the reaction Ir(CH2CHCH2)(CO)3(g) + 1/2 H2(g) → Ir(s) + CH3CHCH2(g) + 3 CO(g) was studied in RPBE//rev-vdW-DF2 (remark: this method missed its lab check, putting depositions too far uphill), where its electronic reaction energy ΔEr equals 1.27 eV, its Gibbs free energy change at 200 °C for gaseous reactants and products each at 1 bar equals -0.59 eV, its Gibbs free energy change at 300 °C for gaseous reactants and products each at 1 bar equals -0.96 eV and its Gibbs free energy change at 400 °C for gaseous reactants and products each at 1 bar equals -1.32 eV.

Within rev-vdW-DF2, the reaction MoF5(g) → 1/6 Mo(s) + 5/6 MoF6(g) (remark: this method missed its lab check, putting depositions too far uphill) is found to have an electronic reaction energy ΔEr of -0.58 eV, a Gibbs free energy change at 200 °C for gaseous reactants and products each at 1 bar of -0.21 eV, a Gibbs free energy change at 300 °C for gaseous reactants and products each at 1 bar of -0.13 eV and a Gibbs free energy change at 400 °C for gaseous reactants and products each at 1 bar of -0.06 eV.

the reaction Ru(cymene)(tmm)(g) + 4 CH3CH(CH3)OH(g) → Ru(s) + 4 CH3C(CH3)O(g) + 7 C2H4(g) (cymene: p-cymene, tmm: trimethylenemethane) was studied in rev-vdW-DF2 (remark: this method missed its lab check, putting depositions too far uphill), where its electronic reaction energy ΔEr equals 5.05 eV, its Gibbs free energy change at 200 °C for gaseous reactants and products each at 1 bar equals -0.77 eV, its Gibbs free energy change at 300 °C for gaseous reactants and products each at 1 bar equals -1.84 eV and its Gibbs free energy change at 400 °C for gaseous reactants and products each at 1 bar equals -2.89 eV.

the reaction 4 IrAl(s) + IrH(PF3)4(g) → 4 AlF3(s) + 2 Ir2P(s) + IrP2(s) + 1/2 H2(g) was studied in optB88-vdW//rev-vdW-DF2 (remark: this method missed its lab check, putting depositions too far uphill), where its electronic reaction energy ΔEr equals -17.66 eV, its Gibbs free energy change at 200 °C for gaseous reactants and products each at 1 bar equals -16.27 eV, its Gibbs free energy change at 300 °C for gaseous reactants and products each at 1 bar equals -15.98 eV and its Gibbs free energy change at 400 °C for gaseous reactants and products each at 1 bar equals -15.69 eV.

the reaction Rh(acac)(CO)2(g) + 3 N2H4(g) → Rh(s) + 4 CO(g) + 7/2 H2(g) + 3 N2(g) + 3 CH4(g) (acac: acetylacetonate) was studied in rev-vdW-DF2 (remark: this method missed its lab check, putting depositions too far uphill), where its electronic reaction energy ΔEr equals 0.64 eV, its Gibbs free energy change at 200 °C for gaseous reactants and products each at 1 bar equals -6.98 eV, its Gibbs free energy change at 300 °C for gaseous reactants and products each at 1 bar equals -8.26 eV and its Gibbs free energy change at 400 °C for gaseous reactants and products each at 1 bar equals -9.56 eV.

the reaction Co(iPr-amd)2(g) + 2 SiH3CH3(g) → CoSi2(s) + 2 CH3CCH(g) + 4 CH3CN(g) + 2 C2H4(g) + 9 H2(g) (iPr-amd: N,N'-diisopropylacetamidinate) was studied in rev-vdW-DF2 (remark: this method missed its lab check, putting depositions too far uphill), where its electronic reaction energy ΔEr equals 10.45 eV, its Gibbs free energy change at 200 °C for gaseous reactants and products each at 1 bar equals -1.07 eV, its Gibbs free energy change at 300 °C for gaseous reactants and products each at 1 bar equals -3.06 eV and its Gibbs free energy change at 400 °C for gaseous reactants and products each at 1 bar equals -5.06 eV.

Within RPBE//rev-vdW-DF2, the reaction TiCl4(g) + 14/3 Al(CH3)2Cl(g) + 7/2 H2(g) → TiAl(s) + 7/3 Al(CH3)Cl2(g) + 4/3 AlCl3(g) + 7 CH4(g) (remark: this method missed its lab check, putting depositions too far uphill) is found to have an electronic reaction energy ΔEr of -4.47 eV, a Gibbs free energy change at 200 °C for gaseous reactants and products each at 1 bar of -4.06 eV, a Gibbs free energy change at 300 °C for gaseous reactants and products each at 1 bar of -4.09 eV and a Gibbs free energy change at 400 °C for gaseous reactants and products each at 1 bar of -4.09 eV.

the reaction AlH3(N(CH3)3)(g) + RuO4(g) → RuAl(s) + 1/6 N(CH3)3(g) + 5/6 CH3NCH2(g) + 5/6 CO(g) + 19/6 H2O(g) was studied in rev-vdW-DF2 (remark: this method missed its lab check, putting depositions too far uphill), where its electronic reaction energy ΔEr equals -4.95 eV, its Gibbs free energy change at 200 °C for gaseous reactants and products each at 1 bar equals -7.07 eV, its Gibbs free energy change at 300 °C for gaseous reactants and products each at 1 bar equals -7.53 eV and its Gibbs free energy change at 400 °C for gaseous reactants and products each at 1 bar equals -7.99 eV.